Calculated properties

At the LDA level, a (110) film of PdNi4 (about 8 Å thick ({210} on the underlying cubic axes), with Co for the outermost Ni) shows a net moment of 0.85 μB per atom.
At the r²SCAN level, orthorhombic CoCu in Pmma, no. 51 shows a net moment of 0.94 μB per atom.
According to HISS, the (110) surface of cubic FrRbMnF6 in F-43m, no. 216 (6.3 Å film) has a net moment of 0.33 μB per atom.
According to GGA-PBEsol, the (100) surface of tetragonal Pd3Ni in I4/mmm, no. 139 (7.6 Å film) has a net moment of 0.46 μB per atom.
According to HISS, the (100) surface of tetragonal GdCuOSe in P4/nmm, no. 129 (7.8 Å film) has a net moment of 1.75 μB per atom.
According to r²SCAN, the (010) surface of Ti2Cu3Al in Cmmm (19.0 Å film) has a net moment of 0.27 μB per atom.
According to r²SCAN+SOC, CmPd3 in Pm-3m (remark: not the ground state) has a net moment of 1.74 μB per atom.
According to GGA-PBEsol, the (11-20) surface of Pt3Ni in R-3m (6.8 Å film) has a net moment of 0.36 μB per atom.
At the HSE level, orthorhombic Mn2Pt5Zn in Pbam, no. 55 shows a net moment of 1.17 μB per atom.
According to PBEsol+U, the (001) surface of tetragonal Mg4VO5 in I4/m, no. 87 (8.5 Å film) (remark: not the ground state) has a net moment of 0.30 μB per atom.
According to HSE, trigonal Cs2RhF6 in P-3m1, no. 164 has a net moment of 0.11 μB per atom.
At the GGA-PBEsol level, the (110) surface of cubic Rh2CoAl in Fm-3m, no. 225 (4.2 Å film) shows a net moment of 0.76 μB per atom.
At the GGA-PBEsol level, GdMnSi in P4/nmm shows a net moment of 3.07 μB per atom. When it is measured, the saturation moment per atom is 1.7 μB (PbFCl type, 77 K, magnetisation).
At the r²SCAN+rVV10 level, monoclinic Rh2Co5RuNi4 in Cm, no. 8 shows a net moment of 1.29 μB per atom.
According to GGA-PBEsol, the (10-11) surface of rhombohedral Ti2Pd2Sn in R-3m, no. 166 (3.7 Å film) has a net moment of 0.14 μB per atom.
At the r²SCAN level, Ca3CrN3 in Cmcm shows a net moment of 0.14 μB per atom.